DFT results

crystal  symmetry  system  theory  result
WS2  -  sheet, +0.5% biaxial strain in its plane  GFN1-xTB (tight binding)  energy relative to the unstrained cell 0.636 meV/atom; mean in-plane stress, positive in tension 0.680 N/m
ordered Si₀.₅Ge₀.₂₅Sn₀.₂₅  R3m, #160  uniaxial strain ∥ [11̄00]: +1.6%  rSCAN  energy relative to the unstrained cell 2.321 meV/atom; uniaxial stress, positive in tension 1.858 GPa
ScIn₃O₆  R3, #146  uniaxial strain ∥ [112̄0]: -1%  DFT (LDA)  energy relative to the unstrained cell 0.800 meV/atom; uniaxial stress, positive in tension -1.933 GPa
MgCr₄O₈  F4̄3m, #216  ε_biax = -0.5% in the (001) plane  PET-OMat-S (machine-learned potential)  energy relative to the unstrained cell 0.231 meV/atom; mean in-plane stress, positive in tension -0.647 GPa
Ba₃Ti₂SnO₉  Cmmm, #65  ε_biax = +0.75% in the (010) plane  DFT-PBEsol  energy relative to the unstrained cell 1.417 meV/atom; mean in-plane stress, positive in tension 2.584 GPa
TiSi2O6  C2  +2% uniaxial strain along [010], other dimensions held  MACE-MPA-0 (machine-learned potential)  energy relative to the unstrained cell 1.250 meV/atom; uniaxial stress, positive in tension 1.288 GPa
MgZn7O8  Pm  -1% uniaxial strain along [001]  rigid-ion Morse (force field)  energy relative to the unstrained cell 0.370 meV/atom; uniaxial stress, positive in tension -1.011 GPa
wurtzite CdO  -  ε_biax = +2% in the (0001) plane  DFT-PBEsol  energy relative to the unstrained cell 2.618 meV/atom; mean in-plane stress, positive in tension 0.889 GPa